Simulation summary

* GeSSe (P2): SOGGA N(E) within ~0.2 eV of E_F 0.067 states/eV per atom
* NbCrN (P4/nmm), +0.8% biaxial strain in the (100) plane: SOGGA N(E) within ~0.2 eV of E_F 0.372 states/eV per atom, total energy per atom referenced to zero strain 2.249 meV per atom, average in-plane stress (tensile positive) 4.346 GPa
* O3SrTl (#221): DFT-LDA N(E) within ~0.2 eV of E_F 0.361 states/eV per atom
* Cu4Si (#87), +0.5% [110] uniaxial strain: r2SCAN meta-GGA N(E) within ~0.2 eV of E_F 0.244 states/eV per atom